DFT results

| Crystal | Symmetry | System | Method | Remark | Result |
|---|---|---|---|---|---|
| amorphous Al$_{2}$O$_{3}$ with 7.2×10¹⁴ OH/cm² | - | reaction O-H* + MoCl5 → O-MoCl4* + HCl at a full inhibitor layer of butyl(dimethylamino)dimethylsilane (bound by SiMe2(nBu)(NMe2) + H* → SiC6H15* + C2H7N; 2.7 per nm²), 1.11 nm² slab cell, gas phase at 10 Pa | transition-state theory on HSE06-D3(BJ)//r2SCAN+rVV10 | not checked against measurements; a higher saddle may lie on the way; from a constrained structure, not a true saddle; one patch of a glass that a learned potential made; the slab has a lower form; with estimated vibrations | log10 of the net rate per site in s⁻¹ at 250 °C, ignoring competing reactions -27.1; log10 of the net rate per site in s⁻¹ at 400 °C, ignoring competing reactions -21.6; log10 of the net rate per site in s⁻¹ at 550 °C, ignoring competing reactions -18.1 |
| amorphous phase of In-Ga-Zn-O with 1:2:1 cation stoichiometry | - | Ga atom (neighbours O at 1.84, 1.87 and 1.91 Å; nearest metal Ga at 3.04 Å; 1.8 Å from the defect) with the most spin in its sphere at an O vacancy (charge +1; the missing O was bonded to 1 In, 2 Ga and 1 Zn; nearest metals Ga at 1.8 Å, In at 1.9 Å, Ga at 2.5 Å, Zn at 2.6 Å and Ga at 3.8 Å) | LAK on r2SCAN geometries | a learned potential made the glass; this form is never the stable one in HSE06 | site-projected s spin magnetisation (PAW sphere) 0.080 electrons; p-projected spin density integrated over the atomic PAW sphere 0.085 electrons; d-projected spin population within the atomic PAW sphere 0.006 electrons |
| β-gallium sesquioxide | C2/m | missing O atom complexed with a missing Ga atom, charge 0, spin 1/2, on the Ga site with 4 O at a mean 1.84 Å and the O site with 3 Ga at a mean 1.91 Å, about Cs symmetry, nucleus: Ga with 6 O at 1.91 to 2.14 Å, 1.98 Å from the atom with the most spin, mean of 2 alike | DD-PBE0 on HSE06 geometries | - | ⁶⁹Ga nuclear quadrupole coupling eQV_zz/h 14.4 MHz; Voronoi atomic spin population ρ -0.006 electrons |
| gas-phase dissociative electron attachment e⁻ + ZrCpCl → ZrCl⁻ + Cp | - | - | ωB97M-V//ωB97X-D3(BJ) | not checked against measurements | thermochemical onset at 0 K 3.85 eV |